Simulation summary

Formula	Symmetry	System	Functional	Remark	Trap level Et − Ev (−1/0) [eV]	Trap depth Ec − Et (−1/0) [eV]	Trap level Et − Ev (−2/−1) [eV]	Trap depth Ec − Et (−2/−1) [eV]	Trap level Et − Ev (−3/−2) [eV]	Trap depth Ec − Et (−3/−2) [eV]
wurtzite AlN	P63mc	Zn on Al's site next to a vacancy of Al	hybrid DFT (HSE06)	Zn_Al–v_Al can rearrange into a lower defect	1.54	4.06	2.30	3.30	2.95	2.65